Crystal	Symmetry	Case	Method	Remark	Result
reaction Ru(CH2CHCH2)2(cod)(g) + 28 O3(g) → Ru(s) + 14 CO2(g) + 11 H2(g) + 28 O2(g)	-	cod: 1,5-cyclooctadiene	ωB97M(2) with measured sublimation enthalpies	the same calculation in ωB97M-V missed its lab check	reaction enthalpy ΔH at T = 298 K -109.70 eV
surface reaction SiI$_2$(ads) → SiI(ads) + I(ads) on C49-TiSi$_2$(021) with Si termination (lattice parameters a < c < b)	-	-	r2SCAN+rVV10//rev-vdW-DF2	the same calculation in rev-vdW-DF2 missed its lab check; the saddle has no imaginary mode on a rigid slab	apparent activation barrier, referenced to the gas-phase reactant -2.58 eV
Ta_5 cluster on monolayer MoS$_2$	-	most favorable lying-down configuration	r2SCAN+rVV10	-	minimum Ta–Ta distance within the cluster 2.69 Å; shortest distance to a surface S atom 2.32 Å; q$_B$(cluster) 4.07 e; Σm_Hirshfeld over the cluster atoms (spin only) 3.0 μB; cluster–substrate binding energy excluding the relaxation of the detached cluster (positive = bound) 10.62 eV
substitutional chlorine impurity (Cl_O) in amorphous InGaZnO$_4$ prepared by melt quenching at 270 K/ps	-	O site, d(O–Ga) = 1.90, 2.04 Å and d(O–In) = 2.12, 2.30 Å in the defect-free cell, E$_F$ = E$_{CBM}$, chemical potentials from ½Cl$_2$ and ½O$_2$	r²SCAN	a learned potential made the glass; not checked against measurements; one site in one model; includes a lasting rearrangement of the glass	formation energy at charge +1 2.06 eV
the reaction SiH2Cl* → SiHCl* + H* on Rh(211)	-	-	harmonic transition-state theory on r2SCAN+rVV10//rev-vdW-DF2	the same calculation in rev-vdW-DF2 missed its lab check on barriers; a bond is so stretched that an adsorbate may be little more than its pieces; the slab's lower magnetic state isn't used	log₁₀ of the forward rate constant k$_f$ (s⁻¹) at 200 °C 12.9; log₁₀ of the forward rate constant k$_f$ (s⁻¹) at 300 °C 12.9; log₁₀ of the forward rate constant k$_f$ (s⁻¹) at 400 °C 12.9
pristine Cu(111)	-	reaction SiH2I2 → SiHI2* + H* at a full inhibitor layer of aniline (bound by aniline → C6H6N* + ½ H2; 5.4 per nm²), less one molecule per cell,, in-plane cell area 1.48 nm², pressure of the gas 10 Pa	transition-state theory on rev-vdW-DF2//r2SCAN+rVV10	not checked against measurements; assumes that the H is carried off; from a constrained structure, not a true saddle; the top may be a constrained point on the way into the layer; with estimated vibrations	log10 of the site-normalised net rate (s⁻¹) at 250 °C, parallel reactions not considered -5.4; log10 of the site-normalised net rate (s⁻¹) at 400 °C, parallel reactions not considered -4.4; log10 of the site-normalised net rate (s⁻¹) at 550 °C, parallel reactions not considered -3.7
quartz (SiO$_2$)	P3$_2$21	N$_{\mathrm{O}}$-N$_{\mathrm{O}}$ pair, charge +1, spin 1/2, about C1 symmetry, nucleus: Si with 3 O at 1.59 to 1.62 Å and 1 N at 1.85 Å, 2.79 Å from the atom with the most spin	PBEsol on HSE06 geometries	the isotropic part lacks core polarization	²⁹Si isotropic hyperfine coupling constant 14.2 MHz; silicon-29 dipolar hyperfine coupling constant (A∥ − A$_{iso}$)/2 0.46 MHz
HCl-treated Si(111) (starting termination of one H per top Si, uptake of 5.2 HCl per nm²)	-	recoil ejection of SiCl3 from the surface, center-of-mass impulse on SiCl$_3$ along the outward normal, with its Si atom 1.72 Å below the highest atom and 1 Si-Si bond to the substrate, cell area 1.15 nm², T = 0 K	HSE06 on r2SCAN geometries	the same calculation in r2SCAN missed its lab check on differences between elements' cohesive energies	unrelaxed binding energy of SiCl$_3$ (cost of removal as a neutral unit, all atoms fixed) 3.05 eV